Simulation summary

formula & system & method & remark & absolute IR intensity A per cell (E-field perpendicular to the surface) [km/mol] \\
\hline
Si(001)(2×1)-H & band of the antisymmetric stretch of H bonded to two Si (one mode per cell) at the reacting site after the step H* + H* → H2(g) (with both atoms from the first of two neighbouring top atoms that aren't dimerised (SiH-H and SiH-H); each site atom also has an outer H), cell area 2.4 nm² & r2SCAN+rVV10 & not checked against measurements; this method's intensities are noisy on Si and Ge, and weak ones by twofold or more; the product may have lower forms & 5.5 \\